Calculated properties

At the PBEsol ΔSCF on r2SCAN geometries level, substitutional Ga on the Ti site complexed with substitutional Ga on the Ti site in rutile TiO2 (charge -2, atom: O with 1 Ti at 1.85 Å and 2 Ga at 1.95 Å, 2.0 Å from the defect) (remark: such values missed their lab check) shows a core-level O 1s binding-energy shift (relative to the perfect crystal) of 0.07 eV.

At the HSE06 ΔSCF level, an O atom (bonded to 1 H at 0.98 Å, 1 Si at 1.67 Å and 1 Hf at 2.39 Å; bonded to the added H; 0.8 Å into the amorphous SiO2 from the interface) at interstitial H (charge +1; 1.7 Å into the amorphous SiO2 from the interface) in a stack of monoclinic-phase (001) HfO2 on top of a-SiO2 (remark: atoms' shifts narrowly missed their lab check; one small model of the interface; includes this model's interface dipole) shows a core-level O 1s binding-energy shift (relative to the mean line inside the monoclinic HfO2 without the defect) of 3.41 eV.

According to PBEsol ΔSCF on r2SCAN+rVV10 geometries, a surface O atom (bonded to 4 La; 0.8 Å below the adsorbate-free surface's top heavy atom) beside intact adsorbed acetic acid on pristine hexagonal La2O3(0001) (adsorbed at a surface density of 0.83 × 10¹⁴ per cm²) (remark: its lab check passed, but had no case like this; the substrate's O line converged slowly; at best metastable, as a reacted form is lower; a little less sure, as it converged slowly) has a core-level O 1s binding-energy shift (relative to the substrate's own line) of -0.09 eV.

At the PBEsol ΔSCF on r2SCAN geometries level, substitutional B on the Mg site complexed with an O vacancy in periclase (MgO) (charge +3, atom: O with 1 B at 1.41 Å and 4 Mg at 2.18 to 2.26 Å, 1.4 Å from the defect) (remark: such values missed their lab check) shows a core-level O 1s binding-energy shift (relative to the perfect crystal) of 2.99 eV.

At the RPBE ΔSCF on r2SCAN+rVV10 geometries level, an O atom (bonded to 3 Ta of the surface) of reacted HCOOH (split into CH2O (on Ta) and O (on Ta)) on bare θ-TaN(0001), ending in Ta (coverage 1.12 per nm²) (remark: not checked against measurements; the surface is metastable, as it has a lower form; other products may be lower) shows a core-level O 1s binding-energy shift (relative to O bonded to C in gaseous HCOOH, after adding the adsorbate-free surface's work function) of -3.36 eV.

At the HSE06 ΔSCF level, an O atom (bonded to 1 C at 1.44 Å and 1 Al at 1.75 Å with an angle of 138°; 2.4 Å from the defect's centre; 0.5 Å into the amorphous Al2O3 from the interface at the C face (000-1) of 4H-SiC) at an O vacancy (charge -1; spin moment 1 μB; 1.8 Å into the amorphous Al2O3 from the interface at the C face (000-1) of 4H-SiC) in a stack of 4H-SiC(0001)/Al2O3 interface structure (remark: atoms' shifts narrowly missed their lab check; one small model of the interface; the mean of any spin-split line) shows a core-level O 1s binding-energy shift (relative to the same atom without the defect) of -0.34 eV.

At the PBEsol ΔSCF on HSE06 geometries level, an O atom (bonded to 1 H at 0.97 Å, 2 Zn at 1.96 to 2.05 Å and 1 Ga at 2.09 Å; bonded to the added H; 1.1 Å into the amorphous InGaZnO4 from the interface) at interstitial H (charge +1; 1.0 Å into the amorphous InGaZnO4 from the interface) in a stack of a-HfO2 on a-InGaZnO4 (remark: atoms' shifts narrowly missed their lab check; one small model of the interface) shows a core-level O 1s binding-energy shift (relative to the mean line inside the amorphous InGaZnO4 without the defect) of 1.77 eV, an initial-state part of the O 1s shift (relative to the mean line inside the amorphous InGaZnO4 without the defect) of 1.01 eV and a final-state (screening) part of the O 1s shift (relative to the mean line inside the amorphous InGaZnO4 without the defect) of 0.76 eV.

According to r2SCAN ΔSCF, an O atom (neighbours In at 2.08 Å (which has 5 O), In at 2.14 Å (5 O), In at 2.20 Å (6 O), Zn at 2.28 Å (5 O); 3.66 Å from the defect) at an O vacancy holding two H (charge 0; as two H on metals; the missing O was bonded to 3 In; nearest metals In at 1.8 Å, In at 2.2 Å, In at 2.3 Å, In at 3.1 Å and In at 3.3 Å) in amorphous oxide of In and Zn in the atomic ratio 5:1 (remark: not checked against measurements; a learned potential made the glass; includes a lasting rearrangement of the glass) has a core-level O 1s binding-energy shift (relative to its element's mean in the defect-free film) of -0.30 eV.

At the r2SCAN ΔSCF on HSE06 geometries level, an O atom (bonded to 1 C at 1.30 Å and 1 In at 2.22 Å with an angle of 110°; bonded to the added C; 1.4 Å into the amorphous In3GaZn2O8 from the interface) at C on O's site with added H (charge +7; 0.6 Å into the amorphous In3GaZn2O8 from the interface) in a stack of amorphous Al2O3 on amorphous In3GaZn2O8 (remark: atoms' shifts narrowly missed their lab check; one small model of the interface; includes a wider rearrangement of the stack; an unsure alignment; atoms move off their sites) shows a core-level O 1s binding-energy shift (relative to the same atom without the defect) of 2.44 eV.

At the PBEsol ΔSCF on HSE06 geometries level, an O atom (bonded to 3 Zr at 1.94 to 2.27 Å; 2.5 Å from the defect's centre; 3.4 Å into the amorphous ZrO2 from the SiO2/ZrO2 interface nearest the channel's lower face) at interstitial O (charge -2; 3.2 Å into the amorphous ZrO2 from the SiO2/ZrO2 interface nearest the channel's lower face) in a stack of ZrO2/SiO2 on Si(001) (remark: atoms' shifts narrowly missed their lab check; one small model of the interface; includes a wider rearrangement of the stack; includes this model's interface dipole) shows a core-level O 1s binding-energy shift (relative to the mean line inside the amorphous SiO2 on the channel's upper face without the defect) of -1.61 eV, an initial-state part of the O 1s shift (relative to the mean line inside the amorphous SiO2 on the channel's upper face without the defect) of -0.17 eV and a final-state (screening) part of the O 1s shift (relative to the mean line inside the amorphous SiO2 on the channel's upper face without the defect) of -1.44 eV.

At the LAK ΔSCF on r2SCAN geometries level, an O atom (neighbours Ga at 1.88 Å (which has 4 O), Ga at 2.01 Å (5 O), In at 2.16 Å (5 O), In at 2.45 Å (5 O); 1.63 Å from the defect) at an O vacancy (charge +2; the missing O was bonded to 2 In and 1 Ga; nearest metals In at 2.1 Å, Ga at 2.2 Å, In at 2.5 Å, In at 2.9 Å and In at 3.1 Å) in amorphous In-Ga oxide (In:Ga = 1:2) (remark: not checked against measurements; a learned potential made the glass; includes a lasting rearrangement of the glass; without the cell's charged background, about 0.2 eV higher per unit of positive charge) shows a core-level O 1s binding-energy shift (relative to its element's mean in the defect-free film) of 0.54 eV.

At the HSE06 ΔSCF on r2SCAN+rVV10 geometries level, an O atom (bonded to O and 2 Zr of the surface) of adsorbed atomic O on clean monoclinic ZrO2(-111) surface (adsorbed at a surface density of 0.75 × 10¹⁴ per cm²) (remark: not checked against measurements; less sure, as electrons probably drifted into a level that the hole pulls down) shows a core-level O 1s binding-energy shift (relative to O bonded to 2 H in gaseous H2O) of -2.20 eV.

At the r2SCAN ΔSCF on HSE06 geometries level, an added O atom (bonded to 2 Si at 1.61 to 1.64 Å with an angle of 140°; 0.1 Å into the amorphous SiO2 from the interface) at an N dangling bond (backed by two Si) with O in place of the N (charge 0; 0.1 Å into the amorphous SiO2 from the interface) in a stack of nitrided SiO2 on Si(110) (remark: atoms' shifts narrowly missed their lab check; one small model of the interface) shows a core-level O 1s binding-energy shift (relative to the mean line inside the amorphous SiO2 without the defect) of -1.05 eV.

At the LAK ΔSCF on r2SCAN geometries level, a hydroxyl's O at interstitial H (charge -1; with two electrons trapped on metals) in amorphous InGaZnO_x (In/Ga/Zn molar ratio 5/1/6) (remark: a learned potential made the glass; without the cell's charged background, about 0.2 eV higher per unit of positive charge; most sites may ionize in a larger cell; some sites aren't minima in HSE06; most sites include a lasting rearrangement of the glass; most sites are probably less stable than at charge +1) shows a core-level O 1s binding-energy shift (relative to its element's mean in the defect-free film, mean over 31 sites) of 1.21 eV, a core-level O 1s binding-energy shift (relative to its element's mean in the defect-free film, lowest of 31 sites) of 0.15 eV, a core-level O 1s binding-energy shift (relative to its element's mean in the defect-free film, highest of 31 sites) of 2.54 eV, a core-level O 1s binding-energy shift (relative to its element's mean in the defect-free film, mean over the 6 sites where it's bonded to 2 In and 1 Zn) of 1.40 eV, a core-level O 1s binding-energy shift (relative to its element's mean in the defect-free film, mean over the 4 sites where it's bonded to 1 In, 1 Ga and 1 Zn) of 1.58 eV and a core-level O 1s binding-energy shift (relative to its element's mean in the defect-free film, mean over the 8 sites where it's bonded to 1 In and 1 Zn) of 0.73 eV.

At the r2SCAN ΔSCF on r2SCAN+rVV10 geometries level, an O atom (bonded to P, and to Ru of the surface) of intact adsorbed BuPO3H2 on Ru(0001) with one hcp-bound O atom per four top-layer Ru atoms (2×2 periodicity) (adsorbed at a surface density of 0.57 × 10¹⁴ per cm²) (remark: not checked against measurements) shows a core-level O 1s binding-energy shift (relative to O bonded to P in gaseous BuPO3H2, after adding the adsorbate-free surface's work function) of -0.41 eV, an initial-state part of the O 1s shift (relative to O bonded to P in gaseous BuPO3H2, after adding the adsorbate-free surface's work function) of 2.16 eV and a final-state (screening) part of the O 1s shift (relative to O bonded to P in gaseous BuPO3H2, after adding the adsorbate-free surface's work function) of -2.57 eV.

At the PBEsol ΔSCF on HSE06 geometries level, an O atom (bonded to 1 O at 1.45 Å and 2 Zn at 1.99 to 2.04 Å; bonded to the added O; 2.5 Å into the amorphous InGaZnO4 from the interface) at interstitial O (charge 0; 1.7 Å into the amorphous InGaZnO4 from the interface) in a stack of a-SiO2 on a-InGaZnO4 (remark: atoms' shifts narrowly missed their lab check; one small model of the interface; a final state kept from drawing electrons into an empty level) shows a core-level O 1s binding-energy shift (relative to the same atom without the defect) of 1.19 eV, an initial-state part of the O 1s shift (relative to the same atom without the defect) of 0.66 eV and a final-state (screening) part of the O 1s shift (relative to the same atom without the defect) of 0.53 eV.

At the HSE06 ΔSCF level, an O atom (bonded to 2 Zn at 1.89 to 1.93 Å and 1 In at 2.01 Å; 6.0 Å from the defect's centre; 6.3 Å into the amorphous InGaZn4O7 from the interface) at N on O's site with added H (charge +5; spin moment 1 μB; 6.7 Å into the amorphous InGaZn4O7 from the interface) in a stack of a-Al2O3 on a-InGaZn4O7 (remark: atoms' shifts narrowly missed their lab check; one small model of the interface; the mean of any spin-split line; includes a wider rearrangement of the stack; an unsure alignment; atoms move off their sites) shows a core-level O 1s binding-energy shift (relative to the mean line inside the amorphous InGaZn4O7 without the defect) of 0.14 eV.

At the r2SCAN ΔSCF on r2SCAN+rVV10 geometries level, an O atom (bonded to O and 2 Hf of the surface) of adsorbed atomic O on clean monoclinic HfO2(001) surface (adsorbed at a surface density of 0.95 × 10¹⁴ per cm²) (remark: not checked against measurements; the surface is metastable, as it has a lower form; less sure, as electrons probably drifted into a level that the hole pulls down) shows a core-level O 1s binding-energy shift (relative to O bonded to 2 H in gaseous H2O) of -2.07 eV and a final-state (screening) part of the O 1s shift (relative to O bonded to 2 H in gaseous H2O) of -3.97 eV.

At the HSE06 ΔSCF level, an O atom (bonded to 1 H at 0.97 Å and 2 Al at 1.81 to 2.01 Å; bonded to the added H; 2.9 Å into the amorphous Al2O3 from the interface at the Ga face (0001) of GaN) at interstitial H (charge +1; 2.6 Å into the amorphous Al2O3 from the interface at the Ga face (0001) of GaN) in a stack of Al2O3 film on the GaN(0001) substrate (remark: atoms' shifts narrowly missed their lab check; one small model of the interface; the glass has partly ordered) shows a core-level O 1s binding-energy shift (relative to the same atom without the defect) of 2.59 eV.

According to r2SCAN ΔSCF, Hf on Y's site next to a vacancy of Y in cubic Y2O3 (space group Ia-3) (charge -2, on the Y site with 6 O at 2.28 Å and the Y site with 6 O at 2.25 to 2.33 Å, atom: O with 1 Hf at 2.07 Å, 2 Y at 2.18 to 2.19 Å and 1 O at 2.69 Å, 2.1 Å from the defect) (remark: such values missed their lab check) has a core-level O 1s binding-energy shift (relative to the perfect crystal) of -0.77 eV, an initial-state part of the O 1s shift (relative to the perfect crystal) of -0.78 eV and a final-state (screening) part of the O 1s shift (relative to the perfect crystal) of 0.01 eV.

At the PBEsol ΔSCF on HSE06 geometries level, an added O atom (bonded to 1 Al at 1.81 Å and 2 Ga at 1.93 to 1.94 Å; 1.2 Å into the Al0.25Ga0.75N from the interface at the N face (000-1) of Al0.25Ga0.75N) at an N dangling bond (backed by two Ga and one Al) with O in place of the N (charge 0; 1.2 Å into the Al0.25Ga0.75N from the interface at the N face (000-1) of Al0.25Ga0.75N) in a stack of Al2O3 film on the Al0.25Ga0.75N(0001) substrate (remark: atoms' shifts narrowly missed their lab check; one small model of the interface; the glass has partly ordered; includes this model's interface dipole) shows a core-level O 1s binding-energy shift (relative to the mean line inside the amorphous Al2O3 without the defect) of 0.07 eV, an initial-state part of the O 1s shift (relative to the mean line inside the amorphous Al2O3 without the defect) of 0.87 eV and a final-state (screening) part of the O 1s shift (relative to the mean line inside the amorphous Al2O3 without the defect) of -0.80 eV.

At the r2SCAN ΔSCF on HSE06+D3(BJ) geometries level, an O atom (bonded to 1 H at 0.96 Å and 1 Al at 1.76 Å with an angle of 111°; 2.9 Å from the defect's centre; 0.9 Å into the amorphous Al2O3 from the interface) at an O dangling bond (backed by one Al) (charge -1; 1.7 Å into the amorphous Al2O3 from the interface) in a stack of amorphous Al2O3 on single-layer WSe2 (remark: atoms' shifts narrowly missed their lab check; one small model of the interface; includes a wider rearrangement of the stack; a bond of the stack has broken; the defect has rebonded away from its first site) shows a core-level O 1s binding-energy shift (relative to the mean line inside the amorphous Al2O3 without the defect) of -1.45 eV.

At the r2SCAN ΔSCF level, the O atom (of those within 4 Å) whose 1s level changes most at interstitial H (charge -1) in amorphous In-Ga-Zn oxide (In:Ga:Zn = 1:3:2) (remark: not checked against measurements; a learned potential made the glass; without the cell's charged background, about 0.2 eV higher per unit of positive charge; some sites aren't minima in HSE06; some sites include a lasting rearrangement of the glass; most sites probably have a lower form) shows a core-level O 1s binding-energy shift (relative to its element's mean in the defect-free film, mean over 31 sites) of -0.32 eV, a core-level O 1s binding-energy shift (relative to its element's mean in the defect-free film, lowest of 31 sites) of -1.07 eV, a core-level O 1s binding-energy shift (relative to its element's mean in the defect-free film, highest of 31 sites) of 0.32 eV, a core-level O 1s binding-energy shift (relative to its element's mean in the defect-free film, mean over the 8 sites where it's bonded to 2 Ga and 1 Zn) of 0.02 eV, a core-level O 1s binding-energy shift (relative to its element's mean in the defect-free film, mean over the 3 sites where it's bonded to 2 Ga and 2 Zn) of -0.06 eV and a core-level O 1s binding-energy shift (relative to its element's mean in the defect-free film, mean over the 3 sites where it's bonded to 1 In, 2 Ga and 1 Zn) of 0.00 eV.

At the HSE06 ΔSCF on r2SCAN geometries level, an O atom (neighbours In at 2.12 Å (which has 6 O), In at 2.13 Å (5 O), In at 2.17 Å (6 O), In at 2.17 Å (6 O)) in a-In2O3 (no defects, quench #6) (remark: not checked against measurements; a learned potential made the glass) shows a core-level O 1s binding-energy shift (relative to its element's mean in the defect-free film) of 0.02 eV.

According to LAK ΔSCF on r2SCAN geometries, an O atom (of a hydroxyl; neighbours Zn at 1.97 Å (which has 5 O), Zn at 2.16 Å (4 O), In at 2.22 Å (6 O); H at 0.984 Å; 0.98 Å from the defect) at interstitial H (charge +1; as a hydroxyl; nearest metals Zn at 2.4 Å, In at 2.5 Å, Zn at 2.5 Å, Ga at 2.6 Å and Zn at 2.7 Å) in amorphous InGaZnO_x (In/Ga/Zn molar ratio 3/2/1) (remark: a learned potential made the glass; without the cell's charged background, about 0.2 eV higher per unit of positive charge) has a core-level O 1s binding-energy shift (relative to its element's mean in the defect-free film) of 1.82 eV.

At the r2SCAN ΔSCF level, an O atom (neighbours Ga at 1.82 Å (which has 4 O), Zn at 1.94 Å (4 O), In at 2.07 Å (5 O)) in amorphous InGaZnO4 quenched at 3 K/ps (no defects, quench #6) (remark: not checked against measurements; a learned potential made the glass) shows a core-level O 1s binding-energy shift (relative to its element's mean in the defect-free film) of -0.09 eV.

According to RPBE ΔSCF on r2SCAN+rVV10 geometries, an O atom (bonded to C, and to Mo of the surface) of intact adsorbed Cr(CO)6 on bare Mo(110) (coverage 0.89 per nm²) (remark: not checked against measurements) has a core-level O 1s binding-energy shift (relative to O bonded to C in gaseous Cr(CO)6, after adding the adsorbate-free surface's work function) of -4.65 eV.

According to HSE06 ΔSCF, an O atom (bonded to 2 Ga at 1.89 to 1.96 Å, 1 In at 2.14 Å and 1 Zn at 2.22 Å; 3.6 Å from the defect's centre; 2.6 Å into the amorphous InGa3Zn2O8 from the interface) at an O vacancy with 2 N in place of 2 O beside it (charge +6; 0.5 Å into the amorphous InGa3Zn2O8 from the interface) in a stack of amorphous HfO2 on amorphous InGa3Zn2O8 (remark: atoms' shifts narrowly missed their lab check; one small model of the interface; includes a wider rearrangement of the stack; an unsure alignment; atoms move off their sites; the defect has rebonded away from its first site) has a core-level O 1s binding-energy shift (relative to the mean line inside the amorphous InGa3Zn2O8 without the defect) of 1.09 eV.

At the r2SCAN ΔSCF level, an O atom (bonded to 4 Hf at 2.08 to 2.50 Å; 2.6 Å from the defect's centre; 3.7 Å into the amorphous HfO2 from the electrode's outer plane) at interstitial O (1.4 Å outside the electrode's outer plane) in a stack of W(110)/amorphous HfO2/W(110) with an excess of 6.2 O atoms nm⁻² (remark: atoms' shifts narrowly missed their lab check; one small model of the interface; the stack has a lower, rebuilt form; the shift's zero is unsure by a few tenths of an eV) shows a core-level O 1s binding-energy shift (relative to the mean line 3 to 5.5 Å from the metal in the amorphous HfO2 without the defect) of 0.24 eV.

According to r2SCAN ΔSCF, an O atom (of a hydroxyl; neighbours Ga at 2.03 Å (which has 4 O), Ga at 2.10 Å (5 O), Zn at 2.36 Å (5 O); H at 0.981 Å; 0.98 Å from the defect) at interstitial H (charge +1; as a hydroxyl; nearest metals Ga at 2.4 Å, Ga at 2.4 Å, Ga at 2.5 Å, Ga at 2.9 Å and Zn at 3.1 Å) in amorphous Ga-Zn oxide (Ga:Zn = 5:1) (remark: a learned potential made the glass; without the cell's charged background, about 0.2 eV higher per unit of positive charge) has a core-level O 1s binding-energy shift (relative to its element's mean in the defect-free film) of 1.33 eV.

At the PBEsol ΔSCF on r2SCAN geometries level, substitutional F on the O site complexed with a La vacancy in rhombohedral LaAlO3 (charge -2, atom: O with 2 Al at 1.86 to 1.87 Å and 3 La at 2.53 to 2.66 Å, 2.7 Å from the defect) (remark: such values missed their lab check) shows a core-level O 1s binding-energy shift (relative to the perfect crystal) of -0.43 eV.

At the r2SCAN ΔSCF level, an O atom (neighbours Ga at 1.86 Å (which has 4 O), Zn at 2.02 Å (4 O), Zn at 2.03 Å (4 O), Zn at 2.11 Å (4 O)) in amorphous In-Ga-Zn oxide (In:Ga:Zn = 1:3:6) (defect-free, quenched sample 8) (remark: not checked against measurements; a learned potential made the glass) shows a core-level O 1s binding-energy shift (relative to its element's mean in the defect-free film) of 0.42 eV.